Simulation summary

tungsten silicide in I4/mmm, No. 139, free-standing 1.82 nm thick (110) film, 8-layer slab by RPBE on rescaled r²SCAN geometries -> Fermi-level DOS per atom 0.444 states/(eV atom)
osmium in P63/mmc, No. 194, free-standing 4.1 nm thick (0001) film, 19-layer slab by PBEsol on rescaled r²SCAN geometries (remark: a lower magnetic state may have been missed) -> Fermi-level DOS per atom 0.647 states/(eV atom)